First-principles data

formula & system & theory & remark & standard deviation over sites beside voids of the formation energy (charge 0) [eV] & standard deviation over sites beside voids of the formation energy (charge -1) [eV] & standard deviation over sites beside voids of the formation energy (charge -2) [eV] \\
\hline
interstitial O₂ molecule in a-InZnO with In:Zn = 1:3 & Fermi level at the conduction band minimum, against O2 gas & HISS & a learned potential made the glass; not checked against measurements, and a related check on crystals missed; without dispersion & 0.44 & 0.27 & 0.21 \\